Q: What does RPBE give for O at the asymmetric 35.4° grain boundary (1 -4 1)/(-11 -4 5) (Σ27) in L12 Al3Sc (lowest-energy structure located, 1.88 solutes per nm²) (remark: not checked against measurements)?
A: The ⟨E_seg⟩ per solute atom (from its most stable bulk Al3Sc site, negative if bound) is -1.28 eV.